## La3RuZn (space group P-1)
r2SCAN results
elastic stiffness C11: 47.0 GPa
elastic stiffness C12: 23.9 GPa
elastic stiffness C13: 30.2 GPa
elastic stiffness C22: 55.9 GPa
elastic stiffness C23: 27.2 GPa
elastic stiffness C33: 79.9 GPa

## MgPt2Zn (space group P4/mmm, #123)
r2SCAN results
K_0: 166 GPa

## MnCoAl2 (space group P4/mmm, #123)
r2SCAN results
K_0: 129 GPa

## Sr2AgSn (space group P4/mmm, #123)
r2SCAN results
CIELAB lightness L*: 75
CIE a*: 2
colour coordinate b*: 0.00
colour coordinate C* (CIELAB): 2